First-principles data

Compound & Symmetry & System & Method & Remark & Result \\
\hline
Nb & Im$\bar{3}$m, no. 229 & germanium on a niobium site at a coherent twin boundary (CTB) on (112), laterally displaced from the ideal structure & PBEsol on r2SCAN geometries & not checked against measurements; the reference site may not be converged & E$_{seg}$ at the site nearest the fault plane, negative for binding -0.113 eV \\
SiC & P63mc & B on Si's site at the stacking fault (4,1) on (0001), 4H polytype, Zhdanov numbers counted towards the Si face, charge -1 & r2SCAN (VASP) & not checked against measurements; uncertain by about 0.005 eV from the potential step across the fault & segregation energy (on the site nearest the fault plane, negative if bound, from the bulk's hexagonal site, from the side of the polar fault on which the guest's energy is lower) -0.014 eV; segregation energy (on the lowest site near the fault, negative if bound, from the bulk's hexagonal site, from the side of the polar fault on which the guest's energy is lower) -0.054 eV \\
GaSb & F$\bar{4}$3m, no. 216 & He interstitial at a (110) APB, net charge 0 e & HSE06 on r2SCAN geometries (VASP) & not checked against measurements & segregation energy for the most stable site in the planar fault, with negative values meaning binding 0.026 eV; E$_{seg}$ at the most stable site near the fault, negative for binding -0.012 eV \\
AlN & P63mc & O on N's site at the inversion domain boundary of the type IDB* on (10-10), charge +1 & PBEsol on r2SCAN geometries & not checked against measurements & E$_{seg}$ at the site nearest the fault plane, negative for binding -0.130 eV \\